Calculated properties

Crystal	Symmetry	Theory	Computed band gap Eg [eV]
CoAg₃C₆N₆	#162	PBEsol+DMFT	2.60